## Be2Ni4SiZn2 [I4mm, #107]
r²SCAN results
remark: the magnetic order is undecided
net magnetization: 0.0 μB/atom

## SbSiSe [Pnna]
r²SCAN+rVV10 results
net magnetization: 0.0 μB/atom